With r2SCAN+rVV10 shifted to the HSE06 gap, we obtain for RhTlCsCl6 in P312 a long-wavelength refractive index of 2.06, a high-frequency dielectric constant ε∞ of 4.26, a double refraction at long wavelengths of 0.200, a 589 nm birefringence of 1.748, an optical absorption edge at 1 μm⁻¹ (direct transitions only) of 0.92 eV and a computed offset of the absorption onset above the band gap of 0.08 eV. With r2SCAN+rVV10, we obtain for Ac2YTl3Te6 in C2/m an Ac 5f-band center vs. VBM (occupied states) of -3.09 eV, a Te 5s orbital occupancy per atom of 1.7, a Te 5s-band center vs. VBM (occupied states) of -10.63 eV, a Te 5p orbital occupancy per atom of 4.5 and a Te 5p-band center vs. VBM (occupied states) of -2.16 eV.